First-principles data

According to DD-PBE0 on HSE06 geometries, the N_Si-Au_Si associate in Si-I (charge 0, spin 1, about C3v symmetry, nucleus: Si with 4 Si at 2.34 to 2.36 Å, 3.84 Å from the atom with the most spin, mean of 6 alike) (remark: the ground state is unsure) has a spin-up minus spin-down electron count in the atom's Voronoi cell of 0.044 electrons.